## BaCu2KSb2 (Pnnm)
the Boltzmann equation for a metal (r2SCAN, scaled by Ziman's formula, with PBEsol's spin-orbit correction) results
electrical resistivity due to phonon scattering at 77 K in the Ziman approximation, using r2SCAN with any correction for spin-orbit interaction: 3.86 μΩ-cm

## PdBi2 (I4/mmm), spin-orbit: if heavy
the Boltzmann equation for a metal (r2SCAN, scaled by Ziman's formula, with PBEsol's spin-orbit correction) results
electrical resistivity due to phonon scattering at 77 K in the Ziman approximation, using r2SCAN with any correction for spin-orbit interaction: 23.51 μΩ-cm